Sc2ZrRh3Ge3 in Amm2
functional: DFT-r2SCAN
scandium electric field gradient (Vzz): -0.58 ×10²¹ V/m²
EFG asymmetry parameter η at the Sc site: 0.10
absolute value of the nuclear quadrupole coupling constant of scandium: 3.10 MHz
highest zero-field quadrupole resonance frequency of the Sc nuclei: 0.664 MHz
zirconium electric field gradient (Vzz): 1.03 ×10²¹ V/m²
EFG asymmetry parameter η at the Zr site: 0.12

Ba2Pt3NbO12 in C2
functional: DFT-r2SCAN
barium electric field gradient (Vzz): -4.98 ×10²¹ V/m²
EFG asymmetry parameter η at the Ba site: 0.50
absolute value of the nuclear quadrupole coupling constant of barium: 28.4 MHz
highest zero-field quadrupole resonance frequency of the Ba nuclei: 14.8 MHz
niobium electric field gradient (Vzz): 3.88 ×10²¹ V/m²
EFG asymmetry parameter η at the Nb site: 0.74

Ru3B in Cmcm
functional: DFT-r2SCAN
boron electric field gradient (Vzz): -0.33 ×10²¹ V/m²
EFG asymmetry parameter η at the B site: 0.62
absolute value of the nuclear quadrupole coupling constant of boron: 0.320 MHz
highest zero-field quadrupole resonance frequency of the B nuclei: 0.170 MHz

KAg2SbSe4 in I-42m
functional: r2SCAN+rVV10
potassium electric field gradient (Vzz): 0.34 ×10²¹ V/m²
EFG asymmetry parameter η at the K site: 0.00
absolute value of the nuclear quadrupole coupling constant of potassium: 0.498 MHz
highest zero-field quadrupole resonance frequency of the K nuclei: 0.249 MHz
silver electric field gradient (Vzz): 9.46 ×10²¹ V/m²
EFG asymmetry parameter η at the Ag site: 0.00